Computed values

We ran r2SCAN on r2SCAN+rVV10 geometries on the reaction Si-N + H2 → Si-H + H-N of one molecule with one Si-N bond in a-Si3N4 (attack on the Si of an SiN4 unit at one 1.79 Å bond chosen for a low saddle point, leaving N shared by 3 Si at 108° and 123° to that bond) (remark: the same calculation in r2SCAN+rVV10 missed its lab check on reaction energies; a learned potential made the glass) and found that its reaction energy relative to the gas-phase molecule and the pristine glass (negative = exothermic) is 0.07 eV.
When the surface reaction RuF2_ads + H_ads → RuF_ads + HF_ads on Ru/Si-terminated CsCl-structure RuSi(110) is calculated with rev-vdW-DF2 (remark: this method puts whole depositions too far uphill), the reaction energy relative to isolated adsorbed species, without coadsorbate interactions is 0.06 eV.
We ran rev-vdW-DF2 on loss of one H atom from adsorbed SiH3N(CH3)2 to the surface, forming SiH2N(CH3)2* and H*, on Si-terminated CoSi2(111) (remark: not checked against measurements) and found that its reaction energy relative to isolated adsorbed species, without coadsorbate interactions is -1.11 eV.
We ran r2SCAN+rVV10//rev-vdW-DF2 on *AlH(CH3)2I + *TiI3 → *Al(CH3)2I + *TiHI3 on Al-terminated Al3Ti(110) (remark: this method puts whole depositions too far uphill; a bond is so stretched that an adsorbate may be little more than its pieces; an adsorbate has partly split) and found that its reaction energy relative to isolated adsorbed species, without coadsorbate interactions is -0.08 eV.
We ran optB88-vdW//rev-vdW-DF2 on loss of one H atom from adsorbed CH3CH to the surface, forming CH3C* and H*, on Al-terminated Al3Ta(110) (remark: not checked against measurements) and found that its reaction energy relative to isolated adsorbed species, without coadsorbate interactions is 0.57 eV.
We ran r2SCAN+rVV10 on the reaction CH3* + H* → CH2* + H2(g) (elimination from an adsorbed fragment; the group's H leaves with the other site's H) at two neighbouring top atoms (Ga-CH3 and Ga-H) on H-passivated GaN(0001), except at the reaction site (3/4 ML H, 1.05 nm² supercell) (remark: not checked against measurements) and found that its reaction energy ΔEr to the isolated products is 1.97 eV, its reaction energy to the separated products at the best site found is 1.85 eV, its reaction energy with products still adsorbed is 1.86 eV and its product desorption energy is 0.12 eV.
When the reaction HCOOH* + Cl* → HCOO* + HCl* on Co(0001) is calculated with r2SCAN+rVV10//rev-vdW-DF2 (remark: not checked against measurements), the reaction energy relative to isolated adsorbed species, without coadsorbate interactions is 1.16 eV.
When the reaction [C4H10N]* + HfCp(NMe2)3 → NMe2* + [C4H10N]Hf(C5H5)(NMe2)2 (HfCp(NMe2)3 = (cyclopentadienyl)tris(dimethylamido)hafnium) at a full inhibitor layer of butylamine (bound by BuNH2 + OH* → C4H10N* + H2O; 4.2 per nm²), less one molecule per cell, on amorphous HfO2 with 6.7×10¹⁴ OH/cm² (1.19 nm² supercell) is calculated with ωB97M-V//r2SCAN+rVV10 (remark: not checked against measurements; one patch of a glass that a learned potential made), the overall reaction energy, separated reactants to separated products is 0.33 eV.
When the reaction O-H* + Ru(tmm)(CO)3 → O-Ru(CO)3(tmm·H)* (Ru(tmm)(CO)3 = tricarbonyl(trimethylenemethane)ruthenium) at a full inhibitor layer of butyl(dimethylamino)dimethylsilane (bound by SiMe2(nBu)(NMe2) + H* → SiC6H15* + C2H7N; 2.1 per nm²) on amorphous SiO2 with 4.1 OH per nm² (1.45 nm² cell) is calculated with ωB97M-V//r2SCAN+rVV10 (remark: not checked against measurements; one patch of a glass that a learned potential made; the slab has a lower form), the final-state energy with products adsorbed, relative to reactants at infinite separation is -0.06 eV.
When the reaction AcOH → C2H3O* + O* + H* (in which further bonds part too; AcOH = acetic acid) on bare Mo(110) (1.12 nm² cell) is calculated with rev-vdW-DF2//r2SCAN+rVV10 (remark: not checked against measurements; other bonds change too), the final-state energy with products adsorbed, relative to reactants at infinite separation is -4.04 eV.
When the CH2CHC(O)CHCHCHC + O → CH2CHC(O)CHCCHC + OH reaction with all species adsorbed on Ni(111) is calculated with rev-vdW-DF2 (remark: not checked against measurements; close to its periodic image, so may depend on the cell's size), the reaction energy relative to isolated adsorbed species, without coadsorbate interactions is 0.40 eV.
When the reaction CHCH(CH)O* + O* → CHCH(C)O* + OH* on Ir(211) is calculated with r2SCAN+rVV10//rev-vdW-DF2 (remark: not checked against measurements), the reaction energy relative to isolated adsorbed species, without coadsorbate interactions is 0.18 eV.